formula  space group  case  theory  result
hexagonal antiperovskite Ba$_{3}$NaN  -  -  GGA-PBEsol  DOS within ~0.4 eV of E$_{F}$ 0.821 states/eV per atom
HfTi3Al2  P-3m1  Ga substituting for Al, 1 in 12  r²SCAN  DOS within ~0.4 eV of E$_{F}$ 0.925 states/eV per atom
PtRh$_{2}$Ru$_{7}$  P$\bar{6}$m2  -  GGA-PBEsol  DOS within ~0.4 eV of E$_{F}$ 0.970 states/eV per atom; VRH shear modulus G 161.8 GPa; Hill Young's modulus E$_{H}$ 416.5 GPa; stiffness matrix element C11 576.8 GPa; stiffness matrix element C12 209.7 GPa; stiffness matrix element C13 186.7 GPa
Sn$_{2}$NbS$_{6}$  R$\bar{3}$  neutral lithium interstitial defect, 36-atom supercell  rVV10  DOS within ~0.4 eV of E$_{F}$ 0.281 states/eV per atom